Ca16AuTi15O48 (P1) by r2SCANh → enthalpy of formation -3.33 eV/atom
Al2Te2O9 (R-3c) by r2SCAN meta-GGA → high-frequency dielectric constant ε∞ (r2SCAN) 4.06
α-Fe₂O₃ (R3̄c), (0001) slab by r2SCAN meta-GGA → surface energy σ 1.33 J/m2; vs measured: Fe2O3 (haematite, R-3c): mean surface energy 1.357 J/m² (surface free energy in vacuo)
Mn₂As (F4̄3m) by r2SCAN meta-GGA → density ρ 6.34 g cm⁻³, E_compound − E_competing phases 116 meV atom⁻¹, crystal binding energy relative to isolated atoms 3.36 eV/atom, DOS at the Fermi level 0.48 per eV per atom
Y7Te8I5 (P1) by HSE06 hybrid DFT → calculated direct gap Eg^dir 1.59 eV, calculated Eg (with SOC) 1.38 eV
LiY7GeSi7 (Pmmn), no spin by r2SCAN meta-GGA → enthalpy of formation -0.82 eV/atom
LiNi₅Sn₃ (P6₃22), (101̄0) slab by r2SCAN meta-GGA → molecular CO₂ adsorption energy (DFT, r2SCAN) -0.68 eV
pyrochlore Eu₂Pt₂O₇ by r2SCAN meta-GGA → maximum local magnetic moment 5.94 Bohr magnetons, volume magnetization μ0M 1.02 T, energy advantage of parallel spin alignment over the best alternative arrangement 6 meV per magnetic atom
CsBa₃Ge₄ (Pmmn) by r2SCAN meta-GGA → density ρ 5.00 g cm⁻³, E_compound − E_competing phases 45 meV atom⁻¹, crystal binding energy relative to isolated atoms 3.36 eV/atom, DOS at the Fermi level 0.42 per eV per atom
K₂NaRuO₅ (P3₁) by r2SCAN meta-GGA → volume per atom 15.7 Å³/atom
NaNb₈In (P4/nmm) by r2SCAN+rVV10 → mean specific surface energy of the Wulff polyhedron 0.74 J/m2, area fraction of the dominant facet family in the Wulff shape 75 %, flatness of the equilibrium crystal shape 5.49, elongation of the crystal's equilibrium form 1, equilibrium morphology sphericity 0.58, formation energy of a 5 nm nanoparticle 0.180 eV/atom
Hf₃GaGe₃SiTe (I4̄m2) by r2SCAN+rVV10 → rigidity modulus 59 GPa, Young's modulus of elasticity 140 GPa